Computed values

With DFT-PBEsol, we obtain for HfTiMo in Imma a logarithmic mean energy of the phonons that couple of 14.6 meV, a London penetration depth without defects of 69 nm, a coherence length without defects of 48 nm, a spread of the superconducting gap over the Fermi surface of 51 %, a product of λ and the phonons' mean square energy of 229 meV² and a depairing current density without defects of 43 MA/cm².